Simulation summary

Se on W's site in free-standing monolayer WSe2 (2H) under 2% biaxial compression
functional: rev-vdW-DF2
remark: not checked against measurements
formation energy when neutral (from solid Se and bcc W): 5.21 eV
formation energy when neutral (W-rich): 5.93 eV
formation energy when neutral (Se-rich): 3.76 eV

N substitutional at the S site of freestanding single-layer 2H-WS2
functional: rev-vdW-DF2
remark: a lower bound, as the guest's own compounds aren't counted; not checked against measurements
formation energy when neutral (W-rich, with N from N2 gas): 0.38 eV
formation energy when neutral (S-rich, with N from N2 gas): 1.62 eV